DFT results

formula, space group, expt., theory, remark, enthalpy of formation [eV per atom]
Au3MnNb3Ti3Zr2, "Cmm2, No. 35", -, PET-OMat-S (machine-learned potential), -, -0.21
LaCaAuAg, F-43m, -, DFT (LDA), -, -0.57
CsCu2BiCl6, R-3, -, DFT (LDA), -, -1.10
O6SrTa2, "P-31m, No. 162", -, rMS-RPBEl, -, -2.84
AgAsCu2Se4, "I-42m, No. 121", -, DFT (LDA), doubtful: it includes the strain energy of another functional's geometry, -0.08
AlInGa2S4Se2, P1, -, SevenNet-0+D3(BJ) (machine-learned potential), -, -0.76
AlCaCu, "P4/nmm, No. 129", -, DFT-HSE06, -, -0.25
RhZnZr2, "Fm-3m, No. 225", -, BLYP, doubtful: it includes the strain energy of another functional's geometry, -0.46
Sc2GaAlN4, P4mm, -, MACE-MPA-0 (machine-learned potential), -, -1.22
rhombohedral Ni3Se2, R32, "formation enthalpy = -179.5 kJ/mol (298.15 K, direct reaction calorimetry)", MACE-MPA-0 (machine-learned potential), -, -0.25
W2CuPt, P4/mmm, -, MS2, doubtful: it includes the strain energy of another functional's geometry, 0.10
AuLi5O4, "C2/m, No. 12", -, MACE-MPA-0+D3(BJ) (machine-learned potential), -, -1.70
NV8, "Fm-3m, No. 225", -, DFT-PBEsol, -, -0.17
CoGaGe, "F-43m, No. 216", -, SevenNet-l3i5 (machine-learned potential), -, -0.21
CuLa4Mg, "P4/mmm, No. 123", -, DFT-PBEsol, -, -0.04
AlCHf2, "R3m, No. 160", -, PET-OMAD-S (machine-learned potential), -, -0.70
CdMg3Se6Zn2, "P1, No. 1", -, r2SCAN+rVV10, -, -1.11
Cd5Se4Te, R3m, -, rSCAN, doubtful: it includes the strain energy of another functional's geometry, -0.69
Sc3Al, I4/mmm, -, AM05, -, -0.21
Ag2CuNb, "P4/mmm, No. 123", -, DFT-PBEsol, -, 0.50
MnNiPtSc, "F-43m, No. 216", -, DFT-PBEsol, -, -0.48
NiRuSc2, "Fm-3m, No. 225", -, DFT-HSE06, -, -0.69
ZrTa2NbSi2, Cm, -, r2SCAN+SOC, -, -0.65
O4ScV, "C2/m, No. 12", -, DFT-r2SCAN, -, -3.06